Computed values

Formula; System; Method; Remark; IR band intensity per simulation cell (sum over both field directions parallel to the surface) [km/mol]
amorphous SiO2 with 4.1 OH/nm²; "band of the antisymmetric deformation of CH3 bonded to C (mixed with the scissor of CH2 bonded to C and N; 5 modes per cell) at the reacting site after the step O-H* + SiMe3(NEt2) → O-SiMe2(NEt2)* + CH4, 1.5 nm² cell"; PBEsol; "not checked against measurements; one small patch, and a learned potential made the glass; the product may have lower forms; rough, from few k-points"; 48